Computed values

We ran DFT (PBEsol) on manganese at a Σ5 (001) twist grain boundary in face-centered cubic copper (substituting for Cu, 1.56 solute atoms per nm²) and found that its magnetic moment of the Mn impurity is 3.75 Bohr magnetons.

We ran DFT (PBEsol) on the Mn-decorated Σ17 [001](530) symmetric tilt GB of bcc-Mo (substituting for Mo, 1.15 solute atoms per nm²) (remark: the functionals differ on the solute's moment) and found that its magnetic moment of the Mn impurity is 1.38 Bohr magnetons.

We ran DFT-LDA on Mn replacing Ti at the (101) twin boundary of C54-type TiSi$_{2}$ (1.24 solute atoms per nm², with a the shortest axis and c the longest) (remark: the functionals differ on the solute's moment) and found that its magnetic moment of the Mn impurity is 0.00 Bohr magnetons.